Computed values

## In0.3125Ga0.6875As/In0.125Ga0.875As0.875Sb0.125 on GaAs(001)
HSE06 + spin-orbit coupling results
conduction band discontinuity ΔEc (positive if higher in In0.125Ga0.875As0.875Sb0.125): 0.125 eV
valence band discontinuity ΔEv (positive if higher in In0.3125Ga0.6875As): -0.127 eV
calculated bandgap of In0.3125Ga0.6875As: 0.878 eV
calculated bandgap of In0.125Ga0.875As0.875Sb0.125: 0.877 eV

## Mg4Nb2O9(0001) [P-3c1]/K2Pt(111) [Fm-3m] interface
r²SCAN+rVV10 results
interfacial work of separation: 1.28 J/m²
shortest interatomic distance across the interface: 2.63 Å
interfacial dipole: 1.95 eV

## interface between TiGe2 and CdSe(10-10)
DFT (r2SCAN) results
interface energy E_int: 0.586 J/m²

## ZnGa2O4(111) [Fd-3m]/Cu2O(111) [Pn-3m] interface, lattice match 2
r²SCAN+rVV10 with HSE06 band edges results
valence band discontinuity ΔEv (positive if higher in ZnGa2O4): -1.57 eV
conduction band discontinuity ΔEc (positive if higher in ZnGa2O4): 0.901 eV

## GaS/phosphorene vdW heterojunction
HSE06 with r²SCAN's spin-orbit shift results
calculated bandgap of phosphorene: 1.55 eV
calculated bandgap of GaS: 3.30 eV

## orthorhombic ordered W0.1875Mo0.8125 (Amm2)
DFT (r2SCAN) results
work of adhesion to the (001) face of MgO calculated with the r²SCAN meta-GGA: 0.59 J/m²

## SrPdPtBi2 (P21/m)
r²SCAN+rVV10 results
G-modulus: 17 GPa
E-modulus: 48 GPa

## P42/nmc HfO2(100) on Pna21 BeSiN2(010)
r²SCAN+rVV10 results
interfacial work of separation: 2.28 J/m²
shortest interatomic distance across the interface: 1.63 Å
interfacial dipole: -2.07 eV

## La(0001) [P63/mmc]/Sr4As2O(101) [I4/mmm] interface
r²SCAN+rVV10 results
shortest interatomic distance across the interface: 3.06 Å
interfacial dipole: 2.09 eV

## Ba2ZnAs2(010) [Ibam]/HfO2(101) [P42/nmc] interface
r²SCAN+rVV10 with HSE06 band edges results
valence band discontinuity ΔEv (positive if higher in Ba2ZnAs2): 3.63 eV
conduction band discontinuity ΔEc (positive if higher in Ba2ZnAs2): -1.56 eV

## Al(100) [Fm-3m]/Mg2GeO4(110) [Fd-3m] interface
r²SCAN+rVV10 results
shortest interatomic distance across the interface: 1.76 Å
interfacial dipole: 0.273 eV

## R-3 CaSnF6(01-12) on I-42m Cu2CdSnTe4(101)
r²SCAN+rVV10 results
interfacial work of separation: 0.324 J/m²
shortest interatomic distance across the interface: 2.26 Å
interfacial dipole: 0.255 eV

## Ta(110) [Im-3m]/CoSi(100) [P213] interface, lattice match 2
r²SCAN+rVV10 results
interfacial work of separation: 4.51 J/m²
shortest interatomic distance across the interface: 2.39 Å
interfacial contact potential: 0.324 eV

## β-Ga2O3/β-(Al0.375Ga0.625)2O3 heterojunction on β-AlGaO3(010)
a dielectric-dependent hybrid + spin-orbit coupling results
conduction band discontinuity ΔEc (positive if higher in β-(Al0.375Ga0.625)2O3): 0.820 eV
calculated bandgap of β-Ga2O3: 5.23 eV
calculated bandgap of β-(Al0.375Ga0.625)2O3: 6.04 eV

## Ca3Ti2O7(110) [Cmc21]/PdF4(100) [Fdd2] interface
r²SCAN+rVV10 results
interfacial work of separation: 1.41 J/m²
shortest interatomic distance across the interface: 2.00 Å
interfacial dipole: -4.05 eV

## cubic HfPtZn2 (F-43m)
DFT (r2SCAN) results
ρ: 13.19 g/cm³
E_compound − E_competing phases: 79 meV per atom
cohesive energy: 4.36 eV atom⁻¹
electronic density of states at the Fermi level N(EF): 0.40 per eV per atom

## MoTeSe/PtTe2 vdW heterojunction
r²SCAN+rVV10 with HSE06 band edges results
conduction band discontinuity ΔEc (positive if higher in MoTeSe): -0.175 eV

## Ag(100) [Fm-3m]/Ca2AsI(10-14) [R-3m] interface, lattice match 3
r²SCAN+rVV10 results
shortest interatomic distance across the interface: 2.61 Å
interfacial dipole: 1.06 eV

## MgAu(110) [Pm-3m]/YOF(0001) [R-3m] interface
r²SCAN+rVV10 results
remark: this method failed a lab check: work of separation
interfacial work of separation: 0.619 J/m²

## MgAu(110) [Pm-3m]/MgO(100) [Fm-3m] interface, lattice match 2
r²SCAN+rVV10 results
remark: this method failed a lab check: work of separation
interfacial work of separation: 0.612 J/m²

## Y2C(0001) [R-3m]/Ta2Si(101) [I4/mcm] interface
r²SCAN+rVV10 results
interfacial work of separation: 2.85 J/m²
shortest interatomic distance across the interface: 2.88 Å
interfacial contact potential: -0.0439 eV

## P-3m1 La2O3(0001) on Fd-3m Ge(111)
r²SCAN+rVV10 results
interfacial work of separation: 0.347 J/m²
shortest interatomic distance across the interface: 1.90 Å
interfacial dipole: -2.73 eV

## I41/amd In2S3(001) on Pnma BaCO3(101)
r²SCAN+rVV10 with HSE06 band edges results
valence band discontinuity ΔEv (positive if higher in In2S3): 0.880 eV
conduction band discontinuity ΔEc (positive if higher in In2S3): -3.45 eV

## MoC(10-10) [P-6m2]/Al2O3(100) [C2/m] interface
r²SCAN+rVV10 results
remark: this method failed a lab check: work of separation
interfacial work of separation: 1.12 J/m²